Formula  Space group  System  Method  Remark  Result
the reaction SiH2OH* → SiHOH* + H* on Mo/Si-terminated tetragonal MoSi2(110)  -  -  RPBE//rev-vdW-DF2  not checked against measurements  reaction energy E_rxn, non-interacting separate adsorbates -0.09 eV
wurtzite AlN  P63mc  vacancy of Al next to a vacancy of N, net spin 0 μB at charge +2 and 1 μB at charge +1  HSE06 hybrid DFT  the spin is unsure; may be a broken-symmetry spin state; the carrier moves to other atoms on the way, and a lower barrier may exist; the carrier changes its orbital on the way; such barriers missed their lab check, and real ones can be far lower  classical hole capture barrier at charge +1 from the configuration coordinate diagram 0.23 eV; hole capture barrier from Marcus theory (initial charge state +1) 0.10 eV
F-exchanged Ge(100)-(2×1):H (one H per dimer atom) with 3.1 H per nm² converted to F  -  reaction H(surface) + HF(g) → F(surface) + H2(g), lateral cell area of 1.28 nm²  HSE06//r²SCAN+rVV10  r2SCAN+rVV10 missed its lab check on metals  coverage-averaged reaction energy, 0 → this coverage -0.17 eV; mean energy of reaction for raising the coverage from 1.6 per nm² to this value -0.15 eV
reaction Al(N(CH3)2)(dmap)* → Al(dmap)* + N(CH3)2* on Al-terminated Ni2Al3(10-11)  -  dmap: 1-dimethylamino-2-propoxide  rev-vdW-DF2  this method puts whole depositions too far uphill  reaction energy E_rxn, non-interacting separate adsorbates 0.06 eV
a-GaZnO (Ga:Zn = 2:1)  -  Ga atom (bonded to 4 O; 3.73 Å from the defect) at an O vacancy holding one H (charge +1; as H on metal; the missing O was bonded to 2 Ga and 1 Zn; nearest metals Ga at 1.8 Å, Zn at 2.1 Å, Ga at 2.7 Å, Ga at 3.6 Å and Ga at 3.6 Å)  LAK on r²SCAN geometries  such values missed their lab check; a learned potential made the glass  ⁷¹Ga quadrupolar coupling constant C_Q 20.4 MHz
a-GaZnO (Ga:Zn = 1:2)  -  O atom (neighbours Ga at 1.82 Å (which has 4 O), Ga at 1.89 Å (4 O), Ga at 1.91 Å (4 O); 2.5 Å from the defect) at an O vacancy (charge +2; the missing O was bonded to 2 Ga and 2 Zn; nearest metals Zn at 2.1 Å, Ga at 2.2 Å, Ga at 2.5 Å, Zn at 2.6 Å and Zn at 3.1 Å)  r²SCAN ΔSCF  not checked against measurements; a learned potential made the glass; includes a lasting rearrangement of the glass; without the cell's charged background, about 0.2 eV higher per unit of positive charge  XPS chemical shift ΔEb of the O 1s level relative to its mean in the defect-free film 0.98 eV
Cr at the (20-21)[1-210] symmetric tilt grain boundary of hcp Ru  -  one impurity atom per 0.72 nm²  r2SCAN meta-GGA  not checked against measurements; the host has moments that may be an artifact  surface binding energy of the solute relative to a substitutional site in bulk Ru, negative for binding, at the most stable site on either fracture surface -0.42 eV
hydrogenated silicon-rich silicon nitride (SRN, a-SiN:H, H atomic fraction 13%) represented by Si52N56H16  -  reaction Si-Si + HCl → Si-Cl + H-Si of one molecule with one Si-Si bond, one typical site, d(Si–Si) = 2.28 Å, attacked Si bound to 2 N + 2 Si, leaving Si to 2 N + 2 Si, ∠(attacked–leaving–neighbor) = 86°, 102°, 119°  r²SCAN+rVV10  this method missed its lab check on reaction energies; the glass is a bond-switching model; other bonds change too; the attacked bond doesn't fully break  Gibbs free energy of reaction at 25 °C with each gas at 1 bar 1.19 eV; Gibbs free energy of reaction at 400 °C with each gas at 1 bar 1.79 eV; Gibbs free energy of reaction at 900 °C with each gas at 1 bar 2.56 eV
a-GaZnO (Ga:Zn = 1:1)  -  O atom (bonded to 1 Ga and 2 Zn; 3.71 Å from the defect) at interstitial H (charge +1; as a hydroxyl; nearest metals Zn at 2.3 Å, Zn at 2.3 Å, Ga at 2.4 Å, Zn at 2.5 Å and Ga at 3.0 Å)  r2SCAN meta-GGA  not checked against measurements; a learned potential made the glass; without the cell's charged background, about 0.2 eV higher per unit of positive charge; with the core hole its sign may differ  initial-state ΔBE(O 1s) vs. the O mean in the defect-free film -0.07 eV; initial-state O 1s core-level binding energy shift relative to the same atom in the defect-free structure 0.08 eV
non-crystalline ZrSiO4  -  reaction Si-O + H2 → Si-H + H-O of one molecule with one Si-O bond, activated complex, typical bond of 1.67 Å, Si bonded to 4 O, leaving O to 1 Si and 2 Zr at 126° and 129° to it  r²SCAN+rVV10  a learned potential made the glass  magnitude of the imaginary frequency with all other glass atoms fixed 410 cm^-1; Si···O separation of the attacked centre and the leaving atom 2.60 Å; Si–H attack distance (target atom to the attacking atom of the molecule) 1.71 Å; distance d(H–H) between the molecule's attacking atom and the atom being transferred 0.84 Å; O(leaving)–H(transferred) distance 1.47 Å
gaseous Sc(GeH2Br)Br2  -  -  ωB97X-D3(BJ)  -  dipole moment 2.49 D
substitutional H at a lattice site 5.2 Å below the ferromagnetic Ni(100) surface  -  H off-centre in the vacancy, vacancy formation energy included  rev-vdW-DF2  this method missed its lab check on pure metals  ΔE_sub for H replacing Ni, gas-phase ½ H2 and ferromagnetic solid Ni references 1.34 eV
AlH3(N(CH3)3) adsorbed on Al/Sc-terminated Al3Sc(111) precovered with 2.5 (MeCp) per nm²  -  simulation cell of 2.03 nm² in the surface plane  r²SCAN+rVV10//rev-vdW-DF2  the same calculation in rev-vdW-DF2 missed its lab check on clean surfaces; the surface itself rearranges; the layer rearranges into a higher form than its reference, and a lower one may exist; it may split as it lands; may include a further rebuilding of the surface  surface binding energy of the adsorbate, Eb (negative if bound) -0.93 eV
luzonite Ga3AlAs4  P-43m, cubic  La atom occupying a Ga lattice site (LaGa), chemically ordered alloy, elemental reservoirs (Δμi = 0 for all species)  rev-vdW-DF2 with HSE06 band edges  not converged with the cell's size; not checked against measurements  formation energy for EF in the middle of the band gap 0.44 eV; preferred defect charge q with the electron chemical potential at mid-gap 0.00 e
the reaction SiCl3F* → SiCl2F* + Cl* on Co/Si-terminated CoSi2(110)  -  -  rev-vdW-DF2  this method missed its lab check  forward barrier Ea,fwd, referenced to the adsorbed reactant 0.47 eV; transition-state energy relative to the gas-phase reactant 0.07 eV
clean Si0.25Ge0.75(001)-2×1  -  band of the antisymmetric C-H stretch of CH3 bonded to Si (2 modes per cell) at the reacting site after the step SiH3CH3(g) → SiH2CH3* + H* (at the two atoms of one dimer (bare Si and bare Si)), lateral cell size 2.5 nm²  rev-vdW-DF2  the product may have lower forms  mean length of the bonds involved in the stretch 1.102 Å
a-Si:H with C_H = 10 at.% (simulation cell: H12Si108)  -  reaction Si-Si + HCl → Si-Cl + H-Si of one molecule with one Si-Si bond, at one 2.33 Å bond selected for its low-energy transition state, attacked Si coordinated to 4 Si, leaving Si to 4 Si at 89°, 111° and 134° to that bond  r²SCAN+rVV10  a learned potential made the glass; other bonds change too; some cells of the glass have a lower form  ZPE(TS) − ZPE(free gas) − ZPE(empty glass) -0.04 eV
host Al-O bond close to the interface of an amorphous Al2O3 film on amorphous SiO2  -  0.6 Å into the amorphous Al2O3 from interface 1, total charge 0, reaction: among the atoms of Al-O + HF, a step that breaks Al-O, Al-O, Al-F and O-H and forms Al-F, Al-F, O-H and O-H  HSE06 hybrid DFT  one path at one site in one model; not checked against measurements  energy difference between final and initial states, E_f − Ei 0.30 eV
NbAl3  I4/mmm, tetragonal  D0₂₂ type, tensile loading along [001] superimposed on 8 GPa hydrostatic pressure held fixed, remaining stresses relaxed, stress and strain referred to the pressurized reference state  RPBE  -  σ_true (tension, ε = 1%) 2.86 GPa; σ_true (tension, ε = 2.5%) 6.98 GPa; σ_true (tension, ε = 5%) 13.3 GPa; σ_true (tension, ε = 7.5%) 18.9 GPa; σ_true (tension, ε = 10%) 23.8 GPa; σ_true (tension, ε = 12.5%) 27.7 GPa
CH3OH* → CH3O* + H* step on the (001) face of Al/Cu-terminated η2-CuAl, indexed with b < c < a  -  -  harmonic transition-state theory on optB88-vdW//rev-vdW-DF2  the same calculation in rev-vdW-DF2 missed its lab check on barriers  log10 k_fwd (s⁻¹) at 200 °C 10.5; log10 k_fwd (s⁻¹) at 300 °C 10.9; log10 k_fwd (s⁻¹) at 400 °C 11.1; log10(k_rev/s⁻¹) at 300 °C, per site at unit coverages 1.6; log10 of the fraction of gas-phase collisions with the surface that lead to reaction at 300 °C 0.0
an Al vacancy near the interface of Al2O3 on Al0.25Ga0.75N(0001)  -  0.8 Å into the Al0.25Ga0.75N from interface 1, the Ga face, (0001), of Al0.25Ga0.75N against Al2O3, at a site bonded to 3 N + 1 O  HISS  one site in one model; a metastable level in HSE06; includes a wider rearrangement of the stack; not converged with the cell's size; a broken-symmetry spin state; the same calculation in HSE06 missed its lab check  trap energy ET − EV for the +1/0 transition, with respect to the Al0.25Ga0.75N valence band 2.68 eV
fluorinated (10-10)-oriented wurtzite ZnO, fluorine areal density 11.9×10¹⁴ cm⁻²  -  ligand transfer F* + CH3COOH → CH3COO* + HF, which hands CH3COO to a top Zn atom (originally bonded to 4 F and 1 O), lateral cell area of 1.34 nm²  rev-vdW-DF2//r²SCAN+rVV10  not checked against measurements; the surface is metastable, as it has a lower form  E_ads before reaction (negative = bound) -1.02 eV; reaction energy from the separated reactants to the separated products -0.18 eV; E(adsorbed products) − E(separated reactants) -0.61 eV; product desorption energy 0.43 eV; ΔE_rxn (separated reactants → separated products, lowest-energy surface configuration found) -0.28 eV
ZnS  P63mc  wurtzite structure, in tension along [10-10], other stresses relaxed  RPBE  not checked against measurements  ε_eng at peak tensile stress 12.5 %
zinc-blende BAs  -  interstitial S diffusion, path: the lowest for long-range travel, charge 0  r2SCAN meta-GGA  an unconfirmed saddle; not checked against measurements  Em(ΔV/V0 = -1.5%, hydrostatic strain) 1.035 eV; Em(ΔV/V0 = +1.5%, hydrostatic strain) 0.962 eV; Em at -2% biaxial (001) in-plane strain, most favourable orientation 1.068 eV; Em at +2% biaxial (001) in-plane strain, most favourable orientation 0.890 eV; Em under [110] uniaxial stress at -1% strain (most favourable orientation) 0.972 eV; Em under [110] uniaxial stress at +1% strain (most favourable orientation) 0.976 eV